Computed values

We ran SevenNet-l3i5 (machine-learned potential) on titanium at the copper position in stannite Cu2HgSnSe4 (1 in every 8 substituted) and found that its substitution energy is -0.99 eV. We ran DFT-HSE06 on the SrB2C2(100) surface in P4/mbm, no. 127 (8.1 Å thick) and found that its IP is 4.41 eV. We ran DFT-PBEsol on the MnFe3Co2(100) surface in Cmmm, no. 65 (7.9 Å thick) and found that its electronic DOS in a window of about ±0.2 eV centered on the Fermi energy is 0.960 states/eV per atom, its spin polarisation near the Fermi level is 3.04 % and its largest on-site spin moment is 3.092 Bohr magnetons. When a neutral O interstitial in Tl2InBiBr6 in R3 (30-atom cell, from the pure elements) is calculated with MACE-MPA-0 (machine-learned potential), the formation energy E_f is -1.31 eV. We ran DFT-r2SCAN on bismuth at the germanium position in ThFe2Ge2 in I4/mmm, no. 139 (1 in every 10 substituted) and found that its electronic DOS in a window of about ±0.4 eV centered on the Fermi energy is 0.687 states/eV per atom. We ran r2SCAN+SOC on the Hf2MoRu(110) surface in P4/mmm, no. 123 (11.4 Å thick) and found that its theoretical VBM–CBM gap is 0.00 eV. When selenium at the tellurium position (next to 4 Ba and 2 La) in BaLaTe2 in P4/mmm, no. 123 (1 in every 16 substituted) is calculated with DFT-r2SCAN, the substitution energy is -0.60 eV. When a neutral F interstitial in TlCuSe in P4/nmm (24-atom cell, from the pure elements) is calculated with vdW-DF2 (remark: doubtful: it includes the strain energy of another functional's geometry), the formation energy E_f is -3.19 eV. We ran GW (G0W0 from HSE06) on InAl3P3As in Pm, no. 6 and found that its theoretical VBM–CBM gap is 2.61 eV. We ran DFT-r2SCAN on scandium at the nickel position in Cu3Au-type Ni3In (1 in every 24 substituted) and found that its electronic DOS in a window of about ±0.4 eV centered on the Fermi energy is 0.775 states/eV per atom, its spin polarisation near the Fermi level is -37.63 %, its total spin magnetic moment of the cell is 4.643 Bohr magnetons and its largest on-site spin moment is 0.444 Bohr magnetons. We ran DFT-PBEsol on the ordered Mg0.5Cd0.5S(100) surface in Pna2_1, no. 33 (10.6 Å thick) and found that its theoretical VBM–CBM gap is 2.24 eV. We ran DFT-r2SCAN on zinc at the cobalt position in MnCo2Ge in Fm-3m, no. 225 (1 in every 16 substituted) and found that its lattice parameter along the a axis is 5.733 Å, its mean distance between the dopant and its 8 nearest neighbours is 2.573 Å and its lattice volume change on a per-atom basis is 2.539 %. We ran PET-OMAD-S (machine-learned potential) on the (10-11) surface of VW8Mo4 in R-3m (3.8 Å film) and found that its surface energy γ is 3.56 J/m2. We ran AM05 on NiAuIn2 in P-3m1, no. 164 and found that its electronic DOS in a window of about ±0.2 eV centered on the Fermi energy is 0.427 states/eV per atom and its mean Fermi velocity ⟨vF⟩ is 8.391 10⁵ m/s. We ran DFT-HSE06 on Ba3SSe2 in P-3m1 and found that its theoretical largest gap near EF is 2.915 eV and its theoretical highest occupied to lowest unoccupied eigenvalue gap is 2.915 eV. We ran DFT-PBEsol on the V2WSi2(100) surface in P4/mbm, no. 127 (16.1 Å thick) and found that its electronic DOS in a window of about ±0.2 eV centered on the Fermi energy is 0.786 states/eV per atom. We ran DFT-PBEsol on a neutral hafnium interstitial in Hf3B2Bi in P6_3/mmc, no. 194 (36-atom simulation cell, with respect to the elemental phases) and found that its formation energy E_f is 5.28 eV. We ran PET-OMAD-S (machine-learned potential) on YScIr in Pnma (remark: doubtful: it relaxed to a cell whose proportions differ from the given one's by over 8%) and found that its K0 is 97 GPa. We ran DFT-r2SCAN on silicon at the indium position in damiaoite (PtIn2) (1 in every 16 substituted) and found that its electronic DOS in a window of about ±0.4 eV centered on the Fermi energy is 0.394 states/eV per atom. We ran SevenNet-0 (machine-learned potential) on ZrTa7Al4C4 in Cm, no. 8 and found that its formation energy per atom is -0.59 eV/atom. We ran optPBE-vdW on a neutral tungsten-on-bromine antisite (site 1 of 2) in Cs2WClBr5 in I4mm, no. 107 (36-atom simulation cell, with respect to the elemental phases) (remark: doubtful: it includes the strain energy of another functional's geometry) and found that its formation energy E_f is 6.77 eV. We ran SevenNet-0 (machine-learned potential) on a neutral oxygen interstitial in MgCu6O8 in Fm-3m, no. 225 (30-atom simulation cell, with respect to the elemental phases) and found that its formation energy E_f is 0.83 eV. We ran DFT-PBEsol on the SrCuInS3(001) surface in P2_1/m, no. 11 (8.1 Å thick) and found that its surface energy γ is 0.43 J/m2. We ran MACE-MPA-0 (machine-learned potential) on the NbCo4Al5(110) surface in P4/mmm, no. 123 (4.0 Å thick) and found that its surface energy γ is 2.07 J/m2.